Simulation summary

Task: estimate the HSE result for tetragonal In5P2As3 (I-4m2).
Answer: energy of formation -0.35 eV/atom